DFT results

When MgCdS2 (Pmn21) is calculated with r²SCAN, the volume is 24.0 Å3/atom.
When CdCoO2 (P4/mmm) is calculated with MACE-MPA-0 (machine-learned potential), the second-order elastic constant C44 is 70.24 GPa, the VRH Poisson's ratio is 0.310, the vL (polycrystal) is 6.080 km s⁻¹, the polycrystalline transverse sound velocity is 3.191 km s⁻¹ and the elastic Debye temperature θD is 462.6 K.
We ran PBEsol on Ca2WInO6 (Fm-3m) and found that its volume is 13.0 Å3/atom.
We ran PBEsol on ZrTi2C (Cmmm) and found that its 589 nm reflectivity is 54.90 %, its optical constant n at 589 nm is 2.752, its absorption index k at 589 nm is 3.214, its optical constant n at 193 nm is 1.407 and its absorption index k at 193 nm is 2.115.
When AuIn2SnBi (P3m1) is calculated with WC, the near-Fermi-level density of states (DOS, window half-width ≈ 0.2 eV) is 0.494 states/eV per atom.
When HfZrCdC (Amm2) ([100]–[010] shear strain: +1.12%) is calculated with r²SCAN, the mean nearest-neighbour distance is 2.396 angstrom, the shortest Zr–neighbor distance in the first coordination shell is 2.243 angstrom and the longest center-to-vertex distance in the Zr coordination polyhedron is 2.331 angstrom.
We ran HSE06 on MnIr3O8 (R-3m) and found that its largest single-site spin moment (m_max) is 3.392 μ_B.
We ran PBEsol on WTiSe4 (Cmmm) and found that its calculated bandgap is 0.00 eV.
When Li3Y3Pd2PtSi3 (Imm2) is calculated with r²SCAN (remark: doubtful), the reciprocal of the direction-averaged inverse hole effective mass is 0.249 m_0.
We ran HSE06 on In2Ga2ZnCuO8 (Pm) (uniaxially strained by -2% along [010]) and found that its calculated bandgap is 1.91 eV.
When BaCuAsF (P4/nmm) is calculated with TM (remark: doubtful: it includes the strain energy of another functional's geometry), the ΔHf is -1.82 eV/atom.
When TlAsP2S6 (P21) is calculated with PBEsol, the reciprocal of the direction-averaged inverse hole effective mass is 1.546 m_0.